Formula  Space group  System  Method  Remark  Pair interaction energy (negative = attractive) [eV]
Ga₅SnP₂As₂Sb₂  Cm, no. 8  middle dopant–dopant configuration  DFT-r2SCAN  doubtful  -0.004
Sc₉SbGe₆  P1, no. 1  middle dopant–dopant configuration  DFT-HSE06  doubtful: it includes the strain energy of another functional's geometry  -0.801
AlPt₁₃Pd₂  Amm2, no. 38  middle dopant–dopant configuration  MACE-MPA-0 (machine-learned potential)  -  0.244
Mg₁₉Sn₂In₃  P1, no. 1  middle dopant–dopant configuration  DFT (LDA)  doubtful: it includes the strain energy of another functional's geometry  0.005
Cd5CuZnSTe6  P1  far pair  DFT-PBEsol  -  -0.139
Ti₁₁PdIr₄  C2, no. 5  middle dopant–dopant configuration  PET-OMAD-S (machine-learned potential)  -  0.125
Mg₈PSe₇  Cm, no. 8  widely separated impurity pair  SCAN+rVV10  doubtful: it includes the strain energy of another functional's geometry  -0.038
K₃Na₃Pt₃SbTe₅  Cm, no. 8  middle dopant–dopant configuration  DFT-PBEsol  -  0.018
Hf₁₅Te₁₀Br₂  Cm, no. 8  middle dopant–dopant configuration  PET-OMat-S (machine-learned potential)  -  -0.077
MoGe₅N₈  Pmma, no. 51  closely spaced dopants  PET-OMat-S (machine-learned potential)  -  -1.351
Mg₄NiB₁₅  P1, no. 1  widely separated impurity pair  DFT-r2SCAN  doubtful: the reference from which the result counts may be unsound  -1.164
La6Pd9Au3Si2Sb10  P2  far pair  DFT-PBEsol  doubtful: the reference from which the result counts may be unsound  -0.224
ordered Zr₃NiSi₂.₅Ge₀.₅  P1, no. 1  widely separated impurity pair  CHGNet 0.3.0 (machine-learned potential)  -  -0.011
Pt₃BSi₈P₆  P1, no. 1  middle dopant–dopant configuration  DFT-r2SCAN  -  0.240
K₅SrNa₂Ag₄As₄  P1, no. 1  widely separated impurity pair  DFT-r2SCAN  doubtful: the reference from which the result counts may be unsound  0.023
Zr₇TaAu₂C₄As₂  Cm, no. 8  closely spaced dopants  CHGNet 0.3.0 (machine-learned potential)  -  0.190
Y₂Pd₆PS₇  Cm, no. 8  closely spaced dopants  DFT-PBEsol  doubtful  -0.034
Ti3Sn6S6P2Se10  Cm  middle pair  MS0  doubtful: it includes the strain energy of another functional's geometry  -0.126
CuAu11Si2  Immm  middle pair  MACE-MPA-0 (machine-learned potential)  -  -0.044
La7Pt28Al19Sn2  P1  close pair  optB88-vdW  doubtful: it includes the strain energy of another functional's geometry  -1.514
Zr2Sn4S5ClSe6  Cm  far pair  mBEEF  doubtful: it includes the strain energy of another functional's geometry  0.208
Zn₂Pt₁₆Si₉  P1, no. 1  widely separated impurity pair  DFT-PBEsol  doubtful: the cells may differ in a second way, such as a distortion that only some of them made, so their differences needn't come from the stated change  0.401
Pt₁₆Au₂Ag₉  Imm2, no. 44  closely spaced dopants  PET-OMat-S (machine-learned potential)  -  -0.061
HfSc₈Ge₃N₃  P1, no. 1  closely spaced dopants  PET-OMAD-S (machine-learned potential)  -  0.064
Li₁₂Cu₃Se₂Br₁₃  P1, no. 1  closely spaced dopants  DFT-r2SCAN  doubtful: the reference from which the result counts may be unsound  1.141
Ca7Mg2SN5  P1  far pair  PBEsol+D3(BJ)  doubtful: it includes the strain energy of another functional's geometry  0.039
Zn11CdS2Se10  P1  close pair  DFT-HSE06  doubtful: the reference from which the result counts may be unsound  -0.038
Hf₂Pd₂Te₇Cl  P-3m1, no. 164  middle dopant–dopant configuration  r2SCAN+rVV10+SOC  doubtful: it includes the strain energy of another functional's geometry  0.954
Ni₇AgB₄  Imma, no. 74  middle dopant–dopant configuration  SCAN+rVV10  doubtful: it includes the strain energy of another functional's geometry  -0.129
BaAl4SeS6  P1  middle pair  r2SCAN-L  doubtful: it includes the strain energy of another functional's geometry  -0.023
Mg7PTe8  Cm  far pair  TPSS  doubtful: it includes the strain energy of another functional's geometry  -0.189
ordered Hf₀.₅Ti₀.₅Al₁.₈₇₅Ga₀.₁₂₅  Imm2, no. 44  closely spaced dopants  PET-MAD-S 1.6 (machine-learned potential)  -  0.038